Calculated properties

Q: What does VASP (PBE, rigid bands) give for H|Si2Ge2|H at +1% strain with 12.5×10¹² holes per cm²?
A: The Stark shift of the band gap is -129 meV.